We ran rMS-RPBEl on a (110)-oriented surface of Zr2NbIn (P4/mmm, #123) (7.5 Å thick film) and found that its N(E) within ~0.2 eV of E_F is 1.167 states/eV per atom.
When a (11-20)-oriented surface of TaWMo4Al2 (R-3m, #166) (8.9 Å thick film) is calculated with hybrid DFT (HSE06) (remark: doubtful: it includes the strain energy of another functional's geometry), the E_surf is 2.53 J/m2.